the reaction MoOCl4* → MoOCl3* + Cl* on Mo(321) precovered with 7.2 Cl per nm², 1.11 nm² cell | RPBE//rev-vdW-DF2 (remark: an adsorbed state may be short-lived; it may split as it lands; the saddle has no imaginary mode on a rigid slab; the layer rearranges into a higher form than its reference, and a lower one may exist; the reactant is unbound in this method, so this means little) | forward barrier Ea,fwd, referenced to the adsorbed reactant 0.21 eV
the reactant complex of the gas-phase protolysis IrCl3 + H2O2 → Ir(OOH)Cl2 + HCl, triplet | ωB97X-D3(BJ) | distance between the Ir and Cl atoms whose bond is broken in the reaction 2.26 Å | Ir–Cl Mayer BO (bond cleaved in the reaction) 0.89 | distance between the H and O atoms whose bond is broken in the reaction 0.99 Å | H–O Mayer BO (bond cleaved in the reaction) 0.91 | Ir–O distance (bond formed in the reaction) 2.09 Å | Mayer bond order of the Ir–O bond formed in the reaction 0.45
gas-phase ion-pair formation e⁻ + SbMe2(NHtBu) → SbMe2⁻ + NHtBu⁺ (rearranged) + e⁻ | PBE0-D3(BJ)//ωB97X-D3(BJ) (remark: not checked against measurements) | thermodynamic threshold (T = 0 K) 6.61 eV
a-InGaZnO (In:Ga:Zn = 3:2:1), Ga atom (bonded to 5 O at 1.81 to 2.09 Å), defect-free quenched configuration #4 | r²SCAN (remark: such values missed their lab check; a learned potential made the glass) | gallium-71 quadrupolar coupling C_Q -25.8 MHz | η (EFG) 0.24